Compound; Space group; Case; Method; Remark; Result
GeS2 with an amorphous structure; -; one Ne atom, closest guest–host pair Ne···S at 2.78 Å, in one cell's bottleneck centred 2.69 Å from the nearest atom of the glass without the guest; PBE0-D3(BJ) on r²SCAN+rVV10 geometries; "not checked against measurements; a learned potential made the glass; the top is approximate, as no saddle converged"; "barrier to permeation (highest point of the easiest path through the glass, relative to the free gas) 0.19 eV; barrier to diffusion (highest point of the easiest path through the glass, relative to the lowest site) 0.27 eV"
HZO; Pc; Mn on the Hf site (Mn_{Hf}), polar orthorhombic phase, Hf and Zr in alternate (001) planes, charge -2, spin 5/2, about C1 symmetry, nucleus: O with 2 Zr at 2.07 to 2.20 Å, 1 Hf at 2.15 Å and 1 Mn at 2.34 Å, 2.34 Å from the atom with the most spin; DD-PBE0 on HSE06 geometries; -; "isotropic ¹⁷O hyperfine coupling a -5.35 MHz; axial ¹⁷O hyperfine coupling b (A∥ = a + 2b) -1.07 MHz; quadrupole coupling eQVzz/h of ¹⁷O -1.55 MHz; net spin on the atom (in its Voronoi cell) 0.035 electrons"
third transition structure of water cleaving the Si-Ge bond of Si(OH)3-GeH3 (SiGe cluster model) with help from H3PO4 in aqueous solution; -; "3 further explicit waters, etchant at 1 mol/L, associative path; at this point: 2 H transfers"; B3LYP-D4/C-PCM; -; "Si-Ge distance (bond to the leaving group) 4.035 Å; magnitude of the imaginary frequency 1121 cm-1"
wurtzite aluminum nitride; P63mc; Zn–Ga complex (Zn_{Al}–Ga_{Al}), charge 0, spin 1/2, about Cs symmetry, nucleus: N with 2 Al at 1.85 Å, 1 Ga at 1.95 Å and 1 Zn at 1.96 Å, 3.23 Å from the atom with the most spin; r²SCAN on HSE06 geometries; in a test radical the isotropic part was over 25% off the all-electron value; "isotropic ¹⁴N hyperfine coupling a 5.49 MHz; axial ¹⁴N hyperfine coupling b (A∥ = a + 2b) 4.42 MHz"
the reaction Ru(CH2CHCHCH2)(CO)3* → Ru(CO)3* + CH2CHCHCH2* on Ru(0001) precovered with 1.9 CH2CHCHCH2 per nm²; -; 1.59 nm² cell; harmonic transition-state theory on rev-vdW-DF2; "this method missed its lab check on clean surfaces' barriers; may be too fast, as any rise to the separated fragments isn't counted"; log10 of the reaction probability per collision from the gas (300 °C, if the layer doesn't block it) 0.0
OH-terminated m-ZrO2(-111) (4.5 bridging OH nm⁻²); -; "surface O atom (bonded to 3 Zr, and to B of the adsorbate; 0.8 Å below the adsorbate-free surface's top heavy atom) beside intact adsorbed BCl3, surface coverage 0.75 nm⁻²"; PBEsol ΔSCF on r²SCAN+rVV10 geometries; "its lab check passed, but had no case like this; a bond of the surface opens"; "core-level O 1s binding energy (from the vacuum level of the adsorbate-free surface, calibrated to one measured line) 536.38 eV; core-level O 1s binding-energy shift (relative to the substrate's own line) 1.55 eV"
t-ZrO2 (101) slab in vacuum (P42/nmc, 6 cation layers); -; indexed on a 3.6 × 3.6 × 5.2 Å cell, 1×2 cell, bare, 2 La for Zr and 1 O vacancy per 91 Å² cell, dopants in the second cation layer; one-shot HSE06 on r²SCAN+rVV10 orbitals and geometries; "not checked against measurements; the k-mesh can miss a band edge"; "ionisation energy (face near the dopants) 7.20 eV; ionisation energy (far face) 8.05 eV; electron affinity (face near the dopants) 1.95 eV; electron affinity (far face) 2.80 eV; calculated band gap (counting any surface states) 5.2 eV"
INT1 for aqueous HF2⁻/NH4⁺-mediated Ta–O cleavage in TaO(OH)2–OTaO(OH)2 (Ta2O5 cluster model); -; "3 further explicit waters, etchant at 1 mol/L, its parts already together, a path on which the metal first binds the new group; at this point: with the bond whole and a new group other than water on the metal"; ωB97M-V/SMD//B3LYP-D4; -; Ta-O Wiberg bond order (bond to the leaving group) 0.65
AlCpCl2 adsorbed on Al-terminated NiAl(100); -; -; detailed balance with unit sticking on r²SCAN+rVV10//rev-vdW-DF2; "the same calculation in rev-vdW-DF2 missed its lab check on binding energies; an adsorbate's ring lies on the surface, and has nearly left its metal; some starts fell apart, so it may be short-lived"; "log10 of the desorption rate constant in s⁻¹ (200 °C) -15.4; log10 of the desorption rate constant in s⁻¹ (300 °C) -9.4; log10 of the desorption rate constant in s⁻¹ (400 °C) -5.2"
hydroxylated (0001) surface of hexagonal La2O3 with 10.0 OH groups per square nanometer; -; "band of the Hf-O stretch of OH bonded to Hf and two La (mixed with the skeletal bend at La bonded to eight O; one mode per cell) at the reacting site after the step O-HfCl3* + H2O → O-HfCl2(OH)* + HCl (earlier: HfCl4 binds at O-H and loses Cl as HCl), simulation cell of 1.2 nm²"; r²SCAN+rVV10; "such values missed their lab check in r2SCAN+rVV10; one of several forms of this termination; the product may have lower forms; less sure, as it couples to atoms that were held"; harmonic wavenumber 472 cm-1
gas-phase dissociation Mo(CO)5(thf) → Mo(CO)4(thf) + CO; -; thf: tetrahydrofuran; PBE0-D3(BJ)//ωB97X-D3(BJ); not checked against measurements; bond dissociation energy at 0 K 1.55 eV
amorphous In-Ga-O with In:Ga = 1:1; -; "O atom (bonded to 2 In and 1 Ga; to 2 In and 2 Ga without the defect; 1.68 Å from the defect) at interstitial H (charge +1; as a hydroxyl; nearest metals Ga at 2.5 Å, In at 2.7 Å, In at 2.7 Å, Ga at 2.8 Å and In at 3.1 Å)"; HSE06 on r²SCAN geometries; "such values missed their lab check; a learned potential made the glass"; quadrupole coupling C_Q of ¹⁷O 3.28 MHz
α-quartz SiO2(10-10) slab with vicinal silanols at 7.6 per nm²; -; band of the antisymmetric Si-O stretch of O bonded to two Si (one mode per cell) at the reacting site after the step O-H* + SiMe3(NMe2) → O-SiMe3* + HNMe2, simulation cell of 1.3 nm²; PBEsol; "not checked against measurements; the product may have lower forms"; infrared intensity (per cell, field normal to the surface) 180 km/mol
NH2/NH-terminated β-Si3N4(0001) (6.0 NH2/nm², 6.0 NH/nm²); -; etch step (*N)2(*NH)Si(OCH3) + HF(g) + H2O(g) → (*N)2(*NH)SiF + CH3OH(g) + H2O(g) (HF replacing OCH3, with H2O as the proton's relay), in-plane cell area of 1.50 nm²; transition-state theory on RPBE//r²SCAN+rVV10; "r2SCAN+rVV10 missed its lab check on barriers; a lower path may exist; a proton is already shared or passed in the adsorbed state"; "log10 of the rate constant of crossing the barrier in s⁻¹ (from the adsorbed state, 25 °C) -25.5; log10 of the rate constant of crossing the barrier in s⁻¹ (from the adsorbed state, 250 °C) -9.9; log10 of the rate constant of crossing the barrier in s⁻¹ (from the adsorbed state, 600 °C) -1.7"
amorphous Ga-Zn oxide (Ga:Zn = 5:1); -; "Ga atom (bonded to 4 O; 2.40 Å from the defect) at interstitial H (charge +1; as a hydroxyl; nearest metals Ga at 2.4 Å, Zn at 2.5 Å, Ga at 3.0 Å, Ga at 3.1 Å and Ga at 3.2 Å)"; LAK on r²SCAN geometries; "such values missed their lab check; a learned potential made the glass"; quadrupole coupling C_Q of ⁷¹Ga 12.5 MHz
otherwise H-covered Si(001)-2×1 with unrebonded SB steps; -; "reaction SiCl3* + H* → SiCl2* + HCl(g) (elimination from an adsorbed fragment; the group's Cl leaves with the other site's H) at two neighbouring atoms of a step's edge (Si-SiCl3 and Si-H), 4.73 nm² cell"; rev-vdW-DF2//r²SCAN+rVV10; "not checked against measurements; a lower path may exist; the path's product lies well above the lowest"; reverse barrier (from the adsorbed products) 0.47 eV
thermal ALD of Mo5Si3 on Si-terminated Mo5Si3(110) using MoCl4, Si2Cl6 and H2 in sequence; -; doses: 10 Pa for 2 s then 100 Pa for 10 s then 100 Pa for 10 s, with 5 s purges; a mean-field microkinetic model on RPBE//rev-vdW-DF2 (worse than guessing on published processes); "this model missed its lab check; depends on steps whose barriers are unknown; some by-products' volatility is assumed; no growth of Mo5Si3; that may be false, as this functional puts deposition too far uphill"; "net Mo growth per cycle (100 °C) 0.00 atoms/nm²; net Si growth per cycle (100 °C) 0.00 atoms/nm²; net Mo growth per cycle (200 °C) 0.00 atoms/nm²; net Si growth per cycle (200 °C) 0.00 atoms/nm²"
SiGe (F-43m) with Se on 6.25% of the Ge sites (1.5×10²¹ cm⁻³); -; ordered alloy, periodic array of neutral dopants, at the undoped r2SCAN lattice, no spin-orbit coupling; HSE06 on r²SCAN geometries; "not checked against measurements; its carriers are neither clearly free nor bound; the conduction band edge is ill-defined"; "shift on doping of the lowest level into which the conduction band edge splits -0.464 eV; spectral weight of the lowest level into which the conduction band edge splits 58 %; shift on doping of the second-lowest level into which the conduction band edge splits 0.220 eV; spectral weight of the second-lowest level into which the conduction band edge splits 36 %"
Cu2Al3; P-3m1; free-standing [2-1-10] nanowire (d = 0.56 nm), modeled as a periodic Al4Cu3 cell of 7 atoms; r²SCAN; -; "mean change in bond length on relaxing from the ideal cut -1.1 %; largest distance between nuclei across the wire 4.2 Å"
Pd2In; Pnma; -; r²SCAN; not checked against measurements; "squared Drude plasma energy (along a) 13.5 eV²; squared Drude plasma energy (along b) 28.7 eV²; squared Drude plasma energy (along c) 41.4 eV²"
pristine Mo(110); -; band of the antisymmetric N-H stretch of NH2 bonded to two Mo (2 modes per cell) at the reacting site after the step N2H4 → NH2* + NH2* (N2H4 dissociates at its N-N bond), simulation cell of 1.1 nm²; r²SCAN+rVV10; "not checked against measurements; the product may have lower forms"; infrared intensity (per cell, field normal to the surface) 1.0 km/mol
O dangling bond (backed by one Si) with added H near the interface of SiO2 on Si(001) under 1.5% biaxial compression; -; depth in a-SiO2 = 5.4 Å, relative to interface 1; HSE06; one site in one model; net spin moment (charge state 0) 0.00 μB
Ge-doped Σ5 (001) twist grain boundary in fcc Cu; -; segregation site: most open Cu, boundary area per solute atom = 0.64 nm²; r²SCAN; this method missed its lab check; segregation energy from a substitutional site in bulk Cu (negative if bound) -0.14 eV
amorphous oxide with a metal composition of In:Ga:Zn = 3:2:1; -; "O atom (bonded to 1 In, 1 Ga and 1 Zn; 3.07 Å from the defect) at an O vacancy holding one H (charge +1; as H on metal; the missing O was bonded to 1 Ga and 3 Zn; nearest metals Ga at 1.8 Å, Zn at 2.1 Å, Zn at 2.4 Å, Zn at 2.5 Å and In at 3.2 Å)"; r²SCAN; "such values missed their lab check; a learned potential made the glass"; "quadrupole coupling C_Q of ¹⁷O 3.63 MHz; field-gradient asymmetry η 0.82"